Calculated properties

Calculations on Ta at a Σ17(530)[001] STGB of bcc Mo (solute coverage of one atom per 0.87 nm²) with r2SCAN meta-GGA (remark: not checked against measurements) yield a FS segregation energy with the solute staying at the site exposed by cleavage, substitutional site in bulk Mo as zero (negative = bound) of 0.08 eV.